Computed values

compound & symmetry & functional & L* & a* value & b* (CIELAB color) & colour coordinate C* (CIELAB) \\
\hline
Ba$_2$Zn$_4$AlGe$_3$ & P$\bar{4}$m2, no. 115 & DFT (r2SCAN) & 75 & 1 & -5 & 6 \\
ScTiCu$_4$GaAl & P4/mmm, no. 123 & DFT (r2SCAN) & 69 & 7 & -2 & 7 \\
CuZnSn & F$\bar{4}$3m, no. 216 & DFT (r2SCAN) & 80 & -6 & -17 & 18 \\
SrIrGe$_3$ & I4mm, no. 107 & DFT (r2SCAN) & 77 & 6 & 9 & 11 \\
La$_7$Sb & Fm$\bar{3}$m, no. 225 & DFT (r2SCAN) & 88 & -4 & 7 & 8 \\
La$_3$Ag$_4$P$_4$O$_2$ & I4/mmm, no. 139 & DFT (r2SCAN) & 67 & 2 & -9 & 9 \\
Fe$_2$WSi & P4/mmm, no. 123 & DFT (r2SCAN) & 78 & -1 & 3 & 3 \\
Pd6Zn & R-3m & DFT (r2SCAN) & 83 & 0.00 & 4 & 4 \\
MgHfPt$_6$ & P4/mmm, no. 123 & DFT (r2SCAN) & 80 & 0.00 & -6 & 6 \\
Nb$_3$AuGa$_2$ & Cmmm, no. 65 & DFT (r2SCAN) & 76 & 3 & 1 & 3 \\
LaCoAl$_6$ & P4/mmm, no. 123 & DFT (r2SCAN) & 79 & 1 & -2 & 2 \\
LaAg$_2$SnSe$_4$ & P2/m, no. 10 & r²SCAN+rVV10 & 60 & 5 & -10 & 11 \\